Computed values

| crystal | symmetry | theory | E<sub>form</sub> [eV atom⁻¹] |
|---|---|---|---|
| ZnRh<sub>4</sub>Mg<sub>2</sub>Si | P4/mmm | GGA-PBEsol | -0.64 |
| SnCdCu<sub>2</sub>Se<sub>2</sub>S<sub>2</sub> | Fmm2 | r²SCAN | -0.49 |